At the r²SCAN+rVV10 level, an arsenopyrite-type FeAsTe(100) slab (no spin) shows a γ_surf of 1.07 J/m2.

At the Boltzmann equation in r²SCAN+rVV10 level, Ag2Te2S (C2/m) shows a mean phonon Γ/ω (r2SCAN+vdW, 300 K) of 9.6 %.

At the r2SCAN level, Hf2ZnN (P6_3/mmc) (no spin) shows a ΔEf of -1.04 eV per atom.

According to HSE06, BaAu2SiS4 (I222) has a maximum phonon frequency ω_max at Γ (HSE06, no NAC) of 512 1/cm, a Raman scattering efficiency of the strongest peak in the 150–450 cm⁻¹ range (HSE06) of 593.3 10⁻⁹ per cm and steradian, a HSE06 differential Raman cross section per unit volume summed over all non-LO lines between 150 and 450 cm⁻¹ of 1197.6 10⁻⁹ per cm and steradian, a Raman area ratio A_peak/A_total (strongest peak within 150–450 cm⁻¹ over full spectrum, HSE06) of 39 % and a position of the strongest Raman peak between 150 and 450 cm⁻¹ (HSE06) of 322 1/cm.